{"compound": "Rh₃Ni", "space_group": "P-6m2", "method": "HSE06", "remark": "not the ground state; doubtful", "D(E) averaged from about 0.2 eV below to about 0.2 eV above EF [states/eV per atom]": 1.194, "average Fermi velocity [10⁵ m/s]": 4.253}
{"compound": "PtAl", "space_group": "P3m1", "method": "rSCAN", "mean atomic volume [Å3/atom]": 15.2}
{"compound": "Mg₆SO₃Se₂", "space_group": "P1", "system": "(100)-plane biaxial strain: +2%", "method": "HSE06", "theoretical minimum direct band gap [eV]": 2.643}
{"compound": "Ti3Mo2", "space_group": "R-3m", "method": "EAM (force field)", "remark": "without LO-TO splitting", "highest-frequency Γ mode without LO–TO splitting [cm⁻¹]": 299}
{"compound": "YScGa₂N₄", "space_group": "P4mm", "system": "at the lattice parameters of YScIn₂N₄", "method": "PBEsol", "remark": "without LO-TO splitting", "highest-frequency Γ mode without LO–TO splitting [cm⁻¹]": 677}
{"compound": "TaTiZn₄", "space_group": "Pmmm", "method": "r2SCAN+D3(BJ)", "D(E) averaged from about 0.2 eV below to about 0.2 eV above EF [states/eV per atom]": 0.539}
{"compound": "IBr", "space_group": "P21/c", "system": "at 4 GPa", "method": "HSE06+D3(BJ)", "theoretical minimum direct band gap [eV]": 2.477}
{"compound": "Ga2Al2PAs3", "space_group": "R3m", "method": "B1WC", "theoretical electronic band gap [eV]": 2.13}